Calculated properties

At the transition-state theory with Eckart tunneling on PBE0-D3(BJ)//ωB97X-D3(BJ) level, the ligand redistribution SiH2I2(g) + TiCl4(g) → SiHClI2(g) + TiHCl3(g) (remark: not checked against measurements; part of the path wasn't followed, so the barrier may be higher) shows a log10 k at 100 °C (high-pressure limit, k in cm³ molecule⁻¹ s⁻¹) of -28.2, a log10 k at 200 °C (high-pressure limit, k in cm³ molecule⁻¹ s⁻¹) of -25.4, a log10 k at 300 °C (high-pressure limit, k in cm³ molecule⁻¹ s⁻¹) of -23.6 and a log10 k at 400 °C (high-pressure limit, k in cm³ molecule⁻¹ s⁻¹) of -22.3.
At the r2SCAN on r2SCAN+rVV10 geometries level, a C atom (in C12H10Co2O6; bonded to 2 C and 2 Co) of reacted dicobalt hexacarbonyl tert-butylacetylene (rearranged) on pristine aluminum (111) substrate (areal coverage of 0.91 per square nanometer) (remark: other products may be lower) shows a ground-state QTAIM charge of C of -0.19 e.
At the PBEsol + Landauer transport level, Ru_Al at the Σ11 (113)[1-10] STGB in L1₂ Al3Sc (1.81 solutes per nm² of boundary) (remark: the same calculation in r2SCAN missed its lab check on pure metals' clean boundaries; the solute hardly binds there; the solute's site lies off the boundary plane; the functionals differ widely on the added resistance; may not be converged) shows an excess specific resistance relative to the clean boundary of 0.1 fΩ m², an areal resistance of 1.82 fΩ m², an average reflection probability R of 51.1 % and a Landauer–Büttiker conductance per unit area of 0.2815 ×10¹⁵ S/m².
At the transition-state theory on PBEsol with r2SCAN+rVV10's prefactor level, a single Pb adatom on the Pt(111) surface (remark: the same calculation in r2SCAN+rVV10 missed its lab check on barriers) shows a hop frequency per pathway in the easiest direction at 25 °C of 6.4e+09 s⁻¹ and a hop frequency per pathway in the easiest direction at 100 °C of 1.8e+10 s⁻¹.
According to r2SCAN, Ge on Mg's site in MgO (space group Fm-3m) (net spin 1 μB at charge +1 and 0 μB at charge 0) (remark: one charge is never the lowest (negative U); such values missed their lab check) has a Franck–Condon relaxation energy in charge state +1 after a vertical transition from charge state 0 of 1.43 eV, an electron–phonon coupling strength (Huang–Rhys factor) in charge state +1, from the geometry of charge state 0 of 20, an effective phonon frequency ħΩ for charge state +1 in the +1/0 configuration coordinate diagram of 68 meV, a Franck–Condon relaxation energy in charge state 0 after a vertical transition from charge state +1 of 1.56 eV, an electron–phonon coupling strength (Huang–Rhys factor) in charge state 0, from the geometry of charge state +1 of 20 and an effective phonon frequency ħΩ for charge state 0 in the +1/0 configuration coordinate diagram of 73 meV.
At the HSE06-D3(BJ)//r2SCAN+rVV10 level, the etch step (*Si)(*SiH)2SiF + HF(g) + NH3(g) → (*SiH)2SiF2 + *SiH + NH3(g) (HF breaking the Si-Si back bond, with NH3 as the proton's relay) on Si(110), with one H on each top Si atom (1.25 nm² cell) (remark: its k-points omit Γ, so the gap may be too wide) shows a computed E_gap (thin slab, incl. surface states, before reaction) of 2.51 eV, an E_HOMO − E_vac of the slab before reaction of -5.69 eV, an E_LUMO − E_vac of the slab before reaction of -3.18 eV, a computed gap between the highest occupied and lowest unoccupied levels of the thin slab, surface states included, after the step and loss of any gaseous product of 2.55 eV, an E_HOMO − E_vac of the slab (after the step, any gaseous product desorbed) of -5.94 eV and a lowest unoccupied orbital energy ε_LUMO of the slab relative to E_vac (post-step, any volatile product removed) of -3.39 eV.
According to RPBE//rev-vdW-DF2, Al(CH3)2 adsorbed on Al-terminated Al3Ta(110) precovered with 17.2 F per nm² (1.4 nm² cell) (remark: the same calculation in rev-vdW-DF2 missed its lab check on clean surfaces; the surface itself rearranges; the layer rearranges into a lower form than its reference; may include a further rebuilding of the surface; the layer is metastable; it binds differently on the clean surface) has an adsorption energy difference from the bare surface (positive if weaker) of -0.58 eV.
According to r2SCAN+rVV10, polar o-HfO2 with 12.5% of the cations replaced by Y and 3.12% of the O sites left vacant as compensation (film orientation (111), +2% biaxial strain, single quasi-random Hf28Y4O62 supercell, lowest unconstrained path located for switching 32 formula units) has a saddle-point volume per cation site of 34.51 Å³ and a computed band-gap energy (at the transition state) of 4.32 eV.
At the PBEsol + non-self-consistent spin-orbit coupling on rescaled r2SCAN geometries level, a free-standing 0.61 nm diameter [100] nanowire of TaN (space group Fm-3m) (12 atoms per repeat, as Ta6N6, 300 K, current along the wire) (remark: not checked against measurements; partly reconstructed from the ideal cut) shows a ballistic Landauer conductance at μ − E_F = -0.2 eV of 3.62 G₀, a ballistic Landauer conductance at μ − E_F = -0.1 eV of 3.55 G₀, a ballistic Landauer conductance at μ − E_F = +0.1 eV of 4.45 G₀ and a ballistic Landauer conductance at μ − E_F = +0.2 eV of 4.81 G₀.
At the binary-encounter-Bethe (BEB) theory on G0W0 levels//ωB97X-D3(BJ) level, gaseous Si(vinyl)Cl3 (name: trichloro(vinyl)silane) (remark: not checked against measurements) shows a σ_ion (total, electron impact, 100 eV) of 17.0 Å², a σ_ion (total, electron impact, 200 eV) of 13.1 Å², a σ_ion (total, electron impact, 500 eV) of 7.48 Å² and a σ_ion (total, electron impact, 1000 eV) of 4.48 Å².
According to HSE06 ΔSCF on r2SCAN geometries, an O atom (neighbours Zn at 1.90 Å (which has 3 O), Zn at 1.91 Å (3 O), Zn at 1.98 Å (5 O), In at 2.23 Å (5 O); 3.08 Å from the defect) at an O vacancy (charge +2; the missing O was bonded to 4 Zn; nearest metals Zn at 2.5 Å, Zn at 2.6 Å, Zn at 2.6 Å, Zn at 2.9 Å and Zn at 3.0 Å) in In-Ga-Zn oxide (amorphous, 5:1:6 metal atomic ratio) (remark: not checked against measurements; a learned potential made the glass; without the cell's charged background, about 0.2 eV higher per unit of positive charge) has a ΔE_B(O 1s) with respect to the pristine-film O average of 0.61 eV.
At the HSE06 level, the complex formed by O-site N and Sn-site Sb in rutile stannic oxide (ground-state configuration in each charge state) (remark: not checked against measurements) shows a (1+/0) donor level above the valence band of 1.77 eV, a pressure coefficient of ε(+1/0) − E_V of -2 meV/GPa and a rate of change with pressure of E_C − E_T for the (+1/0) level of 58 meV/GPa.
According to rev-vdW-DF2, the reaction HCOOH* → HCOO* + H* on Mo(110) precovered with 3.6 PF3 per nm² (1.12 nm² cell) (remark: this method missed its lab check on clean surfaces' barriers; any barrier to entering the layer is left out) has a TS energy vs. gas-phase reactant of -1.14 eV.
At the HSE06 level, the complex formed by O-site F and Zr-site Sr in monoclinic zirconium dioxide (charge 0, spin 1/2, on the O site with 3 Zr at a mean 2.09 Å, about C1 symmetry, nucleus: Zr with 7 O at 2.05 to 2.25 Å, 3.12 Å from the atom with the most spin) (remark: this charge is never the stable one; the isotropic part is numerically unsure by about 3 MHz; the isotropic part lacks core polarization) shows an isotropic component of the ⁹¹Zr hyperfine tensor of 4.19 MHz.
At the rev-vdW-DF2 level, the band of the scissor of NH2 bonded to Si (one mode per cell) at the reacting site after the step N-H* + HfCl4 → N-HfCl3* + HCl on β-Si3N4(0001) with 6.0 NH2 and 6.0 NH per nm² (1.5 nm² cell) (remark: such values missed their lab check in r2SCAN+rVV10; the product may have lower forms) shows a harmonic vibrational frequency of 1510 cm⁻¹.
At the HSE06 level, the complex formed by Hf-site Al and Hf-site W in ordered Hf0.5Zr0.5O2 (space group #7) (ordered alloy, lowest-energy configuration for each charge state) (remark: not checked against measurements) shows a relaxation volume for q = +1, E_F at the VBM of -7.4 Å³, a V_rel (q = +1, E_F = CBM) of -5.7 Å³, a dE_f/dε_∥ ((001) biaxial strain, tension positive, charge state +1, E_F = E_VBM) of 94 meV/% and a formation energy change per unit tensile strain under [100] uniaxial stress, q = +1, E_F at the valence band maximum of -49 meV/%.